Y4AsN3 (Pm-3m) by optB86b-vdW -> highest Gamma-point phonon wavenumber of the calculated cell 346.9 cm^-1
Ba4Pd4Te3Se (Imm2) by DFT-r2SCAN -> length of lattice vector a 4.679 Å, lattice constant b 18.02 Å, lattice parameter c 8.109 Å, ρ 6.978 g/cc, average nearest-neighbor distance 2.932 Å, minimum first-shell coordination distance d_min of Te 2.703 Å
Cd2Mg3ZnTe6 (P1) by vdW-DF-cx -> atomic volume 34 A^3/atom
AgIn2SbTe2 (I-4m2) by rev-vdW-DF2 -> heat of formation -0.2 eV per atom
BaYCuSe3 (Cmcm) by SG4 -> heat of formation -1.6 eV per atom
Ba2Rh2Si3Ge3 (C2) by LAK (remark: doubtful: it includes the strain energy of another functional's geometry) -> ΔH_mix relative to BaRhGe3 (I4mm) and BaRhSi3 (I4mm) 2.900 meV per atom
CaGeIn4S8 (R3m) by SevenNet-0 (machine-learned potential) -> atomic volume 25 A^3/atom
MgPdF6 (Fm-3m) by GW (G₀W₀@r2SCAN) -> theoretical direct band gap 5.564 eV
gold(I) chloride (AuCl) (I41/amd), -1.5% equibiaxial strain in (001) by HSE06@PBE -> theoretical bandgap energy 2.2 eV
IrPtO4 (Cmmm) by DFT-HSE06 -> atomic volume 11 A^3/atom
BaAgSi (P63/mmc), on the lattice of BaCuSi by DFT-r2SCAN -> density of states within about 0.2 eV of the Fermi energy 0.542 states/eV per atom, Drude ħω_p (rms average over x, y and z) 4.786 eV, ω_p (basal plane) 5.700 eV, bare c-axis plasma frequency ω_p,c 1.933 eV, directionally averaged resistivity–mean free path product 15.13 10⁻¹⁶ Ω m², bulk resistivity × MFP, basal plane 11.15 10⁻¹⁶ Ω m²
YTi2TaO8 (I-4m2) by DFT-PBEsol (remark: without LO-TO splitting) -> highest-frequency Γ mode without LO–TO splitting 889 cm^-1
TaTiGe (P-62m), on the lattice of ZrTiGe by DFT-HSE06 -> theoretical bandgap energy 0.0 eV
W2SiGe3 (C2) by vdW-DF3-opt2 -> density of states within about 0.2 eV of the Fermi energy 0.429 states/eV per atom
TaWMo2As4 (Amm2) by DFT-PBEsol -> density of states within about 0.2 eV of the Fermi energy 0.403 states/eV per atom, polycrystalline shear modulus in the Voigt-Reuss-Hill approximation 117.3 GPa, Young's modulus (Voigt–Reuss–Hill average) 294.7 GPa, Voigt-Reuss-Hill Poisson ratio ν_VRH 0.257, polycrystalline P-wave velocity 5.700 km s⁻¹, polycrystalline transverse sound velocity 3.262 km s⁻¹
Ba2Br5 (Ibam), -2.25% equibiaxial strain in (001) by DFT-PBEsol -> atomic volume 30 A^3/atom
aluminum diboride (AlB2) (P6/mmm) by OFR2 -> atomic volume 9 A^3/atom
Na2YSbSe4 (P2/m) by MACE-MPA-0+D3(BJ) (machine-learned potential) -> lowest zone-center optical phonon frequency (negative if imaginary) 58.49 cm^-1
RbClF (I4/mmm) by HSE03 -> atomic volume 26 A^3/atom
Mg2Sc2Pt3 (R-3m) by HSE12 -> density of states within about 0.2 eV of the Fermi energy 0.440 states/eV per atom
MgCd2ZnSe4 (Pm), at 2 GPa by DFT-HSE06 -> theoretical direct band gap 2.182 eV
Pt2SeS (Fmmm), -2.25% strain along [100], no Poisson relaxation by DFT-HSE06 -> average nearest-neighbor distance 2.347 Å, minimum first-shell coordination distance d_min of S 2.326 Å, longest S–X distance (X = first-shell neighbor) 2.348 Å
Ba2Sc2Si2O (I4/mmm) by DFT-PBEsol -> polycrystalline shear modulus in the Voigt-Reuss-Hill approximation 33.36 GPa, Young's modulus (Voigt–Reuss–Hill average) 79.49 GPa, elastic stiffness constant C11 120.4 GPa, elastic stiffness constant C12 43.66 GPa, elastic stiffness constant C13 12.66 GPa, elastic stiffness constant C33 52.44 GPa
Li2Ba2ZrS5 (C2/m), +0.5% equibiaxial strain in (001) by WC -> atomic volume 23 A^3/atom
Na2BiOF5 (I4mm) by SevenNet-0 (machine-learned potential) -> atomic volume 18 A^3/atom
Sc3RuPt2 (C2/m) by HISS -> atomic volume 17 A^3/atom
Al6WO12 (R-3), at p = 6 GPa by DFT-PBEsol -> lowest zone-center optical phonon frequency (negative if imaginary) 192.0 cm^-1, direction-averaged optical dielectric constant 4.281, long-wavelength index of refraction (isotropic average) 2.069, linear birefringence (e-ray index minus o-ray index) -0.040
CdHg2Cu2Te5 (R3m) by DFT-r2SCAN -> atomic volume 31 A^3/atom
TaNbMo (I4/mmm) by DFT-r2SCAN -> ρ 11.96 g/cc, average nearest-neighbor distance 2.798 Å, length of lattice vector a 4.573 Å, lattice parameter c 19.64 Å, average bond length from Mo to its 8 closest atoms 2.784 Å, average bond length from Nb to its 8 closest atoms 2.820 Å
Mo4InC2As (P-6m2) by PET-OMAD-S (machine-learned potential) (remark: without LO-TO splitting) -> highest-frequency Γ mode without LO–TO splitting 622 cm^-1
Sn2Ge3Si3 (Cm) by r2SCAN+rVV10 -> atomic volume 24 A^3/atom
Sr2Y2AgAuSe2Te4 (Amm2) by r2SCANh (remark: doubtful: it includes the strain energy of another functional's geometry) -> ΔH_mix relative to SrYAuSeTe2 (Cmcm) and SrYAgSeTe2 (Cmcm) -0.541 meV per atom